DFT results

Within harmonic transition-state theory on r2SCAN+rVV10//rev-vdW-DF2, HCN* → CH* + N* on Si-terminated tetragonal MoSi2(112) with 16.9 preadsorbed Si atoms/nm² (1.24 nm² of surface per periodic cell) (remark: the same calculation in rev-vdW-DF2 missed its lab check on clean surfaces' barriers; the surface itself rearranges; the layer rearranges into a lower form than its reference; the layer has a lower arrangement that the search missed; the barrier may be too high, as the path starts above the reactants' lowest state; counts from the reactant's rearranged layer; the top may be too high, as its layer is in a higher form than the reactant's) is found to have a decadic logarithm of the forward rate coefficient in s⁻¹ at 200 °C of -0.7, a decadic logarithm of the forward rate coefficient in s⁻¹ at 300 °C of 1.7, a decadic logarithm of the forward rate coefficient in s⁻¹ at 400 °C of 3.3 and a log10 kb (s⁻¹ per site, unit coverages) at 300 °C of -2.1.
A B–H defect pair (B(Si)–H(i)) in alpha-quartz silica (P3_221) (spin state with total moment 1 μB for defect charge -1 and 0 μB for defect charge -2) was studied in r²SCAN (remark: one charge is never the lowest (negative U); it has rearranged away from the named sites; the pair isn't bound at some charges), where its mass-weighted atomic displacement between the relaxed -1 and -2 charge states equals 4.20 amu^½ Å and its maximum atomic displacement between charge states -1 and -2 equals 0.63 angstrom.